Computed values

ZnSrAs2O7 [P2_1/c], at T = 300 K by r2SCAN -> lattice thermal conductivity κL 2.1 W m⁻¹ K⁻¹, phonon thermal conductivity of the isotopically pure crystal 2.1 W m⁻¹ K⁻¹, phonon thermal conductivity κph in grains of size 100 nm 1.7 W m⁻¹ K⁻¹, thermal diffusivity of the lattice 0.95 mm²/s, constant-volume heat capacity 2.24 MJ/(m³ K), heat-capacity-weighted anharmonic phonon linewidth as a percentage of frequency 2.5
Mg3Nb6O11 [P-3m1], at 600 K by r2SCAN -> lattice thermal conductivity κL 7.9 W m⁻¹ K⁻¹, phonon thermal conductivity of the isotopically pure crystal 8.0 W m⁻¹ K⁻¹, phonon thermal conductivity κph in grains of size 100 nm 5.1 W m⁻¹ K⁻¹, thermal diffusivity of the lattice 2.4 mm²/s, constant-volume heat capacity 3.25 MJ/(m³ K), heat-capacity-weighted anharmonic phonon linewidth as a percentage of frequency 1.8
Ba-Ca-Bi compound BaCa2Bi2 [P-3m1], at T = 600 K by r2SCAN+rVV10 -> κL,a 1.4 W m⁻¹ K⁻¹, LTC along the b-axis 1.4 W m⁻¹ K⁻¹, κL along c 1.4 W m⁻¹ K⁻¹
orthorhombic Ni3As2O8, at T = 300 K by r2SCAN+U -> κL,a 15 W m⁻¹ K⁻¹, LTC along the b-axis 13 W m⁻¹ K⁻¹, κL along c 17 W m⁻¹ K⁻¹